Calculated properties

Task: estimate the harmonic transition-state theory on optB88-vdW//rev-vdW-DF2 result for the reaction Rh(MeCp)(chd)* + O* → Rh(cyclo[CH2CHCHCHCHCH])(MeCp)* + OH* on Rh(100) (chd: 1,3-cyclohexadiene) (remark: the same calculation in rev-vdW-DF2 missed its lab check on barriers; an adsorbed state has a lower form, perhaps behind a barrier; a lower minimum lies just before the saddle).
Answer: log10 of the forward rate constant in s⁻¹ (200 °C, per site at unit coverages) 13.0, log10 of the forward rate constant in s⁻¹ (300 °C, per site at unit coverages) 13.1 and log10 of the forward rate constant in s⁻¹ (400 °C, per site at unit coverages) 13.1

Q: What does transition-state theory on HSE06//r2SCAN+rVV10 with r2SCAN+rVV10's prefactor give for a single P adatom on uncoated GaN(10-10) (remark: the same calculation in r2SCAN+rVV10 missed its lab check on barriers; the program warned about an electronic state; may depend on the cell and k-mesh)?
A: The rate per path of hopping in the easiest direction (25 °C) is 4.5e-18 s⁻¹, the rate per path of hopping in the easiest direction (100 °C) is 5e-12 s⁻¹, the rate per path of hopping in the easiest direction (250 °C) is 3.9e-05 s⁻¹ and the rate per path of hopping in the easiest direction (400 °C) is 0.26 s⁻¹.

Task: estimate the optB88-vdW//rev-vdW-DF2 result for the surface reaction MoBr2(ads) + H(ads) → MoBr(ads) + HBr(ads) on Si-terminated hexagonal MoSi2(10-11) (remark: this method puts whole depositions too far uphill).
Answer: reaction energy (each species adsorbed separately) 1.24 eV

Task: estimate the HSE06 hybrid DFT result for Be on Ga's site next to Ge on Ga's site in beta-Ga2O3 in C2/m (charge +1, spin 1/2, on the Ga site with 4 O at a mean 1.84 Å and the Ga site with 4 O at a mean 1.84 Å, about C1 symmetry, nucleus: Ge with 4 O at 1.76 to 1.78 Å, part of the defect, 3.35 Å from the atom with the most spin).
Answer: quadrupole coupling eQVzz/h of ⁷³Ge -27.7 MHz, field-gradient asymmetry η 0.25 and net spin on the atom (in its Voronoi cell) 0.000 electrons

Task: estimate the r2SCAN meta-GGA result for arsenic on the zirconium site in baddeleyite (zirconium dioxide) (total magnetic moment 0 μB for q = +1 and 1 μB for q = 0) (remark: one charge is never the lowest (negative U); the host also self-traps holes; such energies were too low in their lab check).
Answer: vertical emission energy if radiative (hole capture at charge 0) 0.25 eV and vertical photoionization energy (hole release from charge +1) 3.88 eV

Q: What does HSE06-D3(BJ)//r2SCAN+rVV10 with a CCSD(T) cluster correction give for the etch step H2O2(g) → H2O (near the surface, with no covalent bond to it) + O (on the site's own Si and its neighbour Si), with the surface's Si-Si (the named bond) parted (the first reaction of H2O2 near the Si-Si chain bond of (*Si)(*SiH)2Si(OH)) on Si(110) with a monolayer of H (one on each outermost Si atom) (1.25 nm² surface cell) (remark: not checked against measurements)?
A: The adsorption energy before reaction (negative if bound) is -0.35 eV and the reaction energy (from the separated reactants to the product) is -5.28 eV.

Q: What does r2SCAN+rVV10 give for the etch reaction 1/2 La2O3(s) + 3 HCl(g) + PMe3(g) → LaCl3(PMe3)(g) + 1.5 H2O(g) of bulk solid La2O3 in P-3m1?
A: The overall reaction energy per atom removed is -0.76 eV.

Q: What does RPBE give for N diffusion along the Mo(110)/Ta-terminated WC-type TaN(0001) coincidence interface (commensurate 15:14 interface supercell, rotated 0.4°, TaN strained 1.4%/-0.7%) (remark: the same calculation in r2SCAN missed its lab check; an idealized interface)?
A: The activation energy including any defect formation (along [-111]) is 2.28 eV, the activation energy including any defect formation (along [1-12]) is 2.28 eV, the activation energy in the easiest direction minus the bulk's is 1.59 eV and the activation energy in the easiest direction minus the bulk's, plus the segregation energy is -0.53 eV.